Calculations on ordered Ga₀.₅Al₀.₅As in Pmn2₁, no. 31 with HSE06@PBE yield a calculated energy gap of 1.96 eV.
Calculations on an isolated sheet of WS₃ (tungsten sulfide) in P4/ncc, no. 130 (2-layer stack) with PBE+D3(BJ) yield a cleavage energy E_cl of 0.42 J/m2.
In experiments on bulk InSe (phase not stated), the band gap is 1.2 eV (approximate). Calculations on the (110) face of rock-salt InSe in Fm3̄m, no. 225 (8.4 Å thick) with DFT (r2SCAN) yield a calculated energy gap of 0.00 eV.
With PW91, we obtain for In₄AlGaPAs₅ in Cm, no. 8 (remark: doubtful: it includes the strain energy of another functional's geometry) a ΔE_mix vs. Cm In₄Ga₂PAs₅ and Cm In₄Al₂PAs₅ of 0.669 meV per atom.
With DFT-PBEsol, we obtain for Ni₃Pt₅GeSi₃ in Pm, no. 6 an electronic DOS in a window of about ±0.4 eV centered on the Fermi energy of 0.293 states/eV per atom.
With DFT (r2SCAN), we obtain for a barium-for-potassium substitution (BaK) in KO₃Cl phase II (sublattice concentration 1/7) a maximum local spin moment of 0.084 μ_B.
With DFT-PBE, we obtain for the (11-20) surface of InAlPAs in R3m (16.3 Å film) a calculated lowest direct bandgap of 1.170 eV.
With DFT (LDA), we obtain for the (100) face of C54 TiSi₂ (4.7 Å thick) an avg. NN distance r_NN of 2.436 Å, a slab thickness between the outermost nuclei of 3.430 Å and a smallest interatomic separation of 2.419 Å.